Calculations on FeGeSi (Ima2, #46) (+1.8% shear deformation between [001] and [100]) with PBE yield a net magnetic moment of 0.3 μB per atom.

Calculations on Cu$_{2}$Co$_{3}$Ni$_{3}$ (P4mm, #99) with PBE yield a net magnetic moment of 0.9 μB per atom.

Calculations on TiTaN$_{2}$O (Fmmm, #69) with PBE yield a net magnetic moment of 0.2 μB per atom.

With PBE+U, we obtain for Li2MnF4 (P4322) a net magnetic moment of 0.0 μB per atom.

With HSE06, we obtain for Rb$_{2}$Co$_{3}$S$_{4}$ (Fmmm, #69) a net magnetic moment of 0.3 μB per atom.

Calculations on Sr2ZrRuO6 (I4/m) with PBE yield a net magnetic moment of 0.2 μB per atom.

With PBE, we obtain for Zr9Ni2P4 (P4/mbm) a net magnetic moment of 0.0 μB per atom.

With PBEsol, we obtain for Fe$_{7}$Ni (P$\bar{6}$m2, #187) a net magnetic moment of 0.2 μB per atom.

With PBE, we obtain for Fe$_{3}$Ni$_{5}$Zn$_{2}$ (P4/mmm, #123) (+2.25% shear deformation between [100] and [001]) a net magnetic moment of 1.0 μB per atom.

With optB88-vdW, we obtain for cochromite (CoCr$_{2}$O$_{4}$) a net magnetic moment of 0.4 μB per atom. As measured, CoCr2O4 (Fd-3m) has a saturation moment per atom of 0.0257 μB (spinel).

Calculations on CoZnO2 (R-3m) (started as C2/m) with PBE+U yield a net magnetic moment of 0.8 μB per atom.

With AM05, we obtain for MgCrO$_{2}$ (P4/mmm, #123) (remark: not the ground state) a net magnetic moment of 0.5 μB per atom.